DFT results

Within AM05, monoclinic KLuW (remark: without LO-TO splitting) is found to have an ω$_{max}$(Γ) of 927 1/cm.